InGaZnO4 (R3m) with Sb on 11.1% of the Zn sites (1.4×10²¹ cm⁻³), crystal with Ga and Zn in separate layers, periodic array of neutral dopants, at the undoped r2SCAN lattice, no spin-orbit coupling | TASK on r²SCAN geometries (remark: not checked against measurements) | mean energy of the Sb p level in the conduction band (above the valence band edge) 5.68 eV | bottom of the Sb p level in the conduction band (above the valence band edge) 5.11 eV | top of the Sb p level in the conduction band (above the valence band edge) 6.45 eV | filling of the Sb p level in the conduction band 0.0 % | share on Sb of the Sb p level in the conduction band 33 %
hexagonal ZnO (P63mc) with Sb substituting for 6.25% of the Zn atoms (2.6×10²¹ cm⁻³), periodic array of neutral dopants, at the undoped r2SCAN lattice, site symmetry 1, no spin-orbit coupling | LAK on r²SCAN geometries (remark: not checked against measurements; another form is close in energy, and other methods may prefer it) | mean energy of the Sb p level in the conduction band (above the valence band edge) 4.19 eV | bottom of the Sb p level in the conduction band (above the valence band edge) 3.24 eV | top of the Sb p level in the conduction band (above the valence band edge) 5.69 eV | filling of the Sb p level in the conduction band 0.0 % | share on Sb of the Sb p level in the conduction band 35 %
ZnO (space group P63mc) with 1.39% Sb occupancy of the Zn sites (5.9×10²⁰ Sb atoms per cm³), neutral dopants in a periodic supercell, lattice constants fixed at the undoped r2SCAN values, 3m site symmetry, without SOC | TASK on r²SCAN geometries (remark: not checked against measurements; another form is close in energy, and other methods may prefer it) | mean energy of the Sb p level in the conduction band (above the valence band edge) 4.19 eV | bottom of the Sb p level in the conduction band (above the valence band edge) 4.00 eV | top of the Sb p level in the conduction band (above the valence band edge) 4.49 eV | filling of the Sb p level in the conduction band 0.0 % | share on Sb of the Sb p level in the conduction band 35 %
β-Ga2O3 (C2/m) with Sb on 8.33% of the Ga sites (3.2×10²¹ cm⁻³), periodic array of neutral dopants, site beside 6 O, at the undoped r2SCAN lattice, site symmetry m, no spin-orbit coupling | LAK on r²SCAN geometries (remark: not checked against measurements) | mean energy of the Sb p level in the conduction band (above the valence band edge) 6.96 eV | bottom of the Sb p level in the conduction band (above the valence band edge) 5.79 eV | top of the Sb p level in the conduction band (above the valence band edge) 8.42 eV | filling of the Sb p level in the conduction band 0.0 % | share on Sb of the Sb p level in the conduction band 32 %